Simulation summary

crystal  symmetry  case  functional  remark  result
AlB3P3As  Pm, No. 6  Te(As), substituted fraction x = 1/8  optB88-vdW  doubtful: it includes the strain energy of another functional's geometry  substitutional energy 2.28 eV
FeSb2O6  P4_2/mnm, No. 136  (100) surface, 9.4 Å thick film  r²SCAN  doubtful: the result may have an error that comes from the set-up or the analysis  highest spin moment of any atom 3.768 μ_B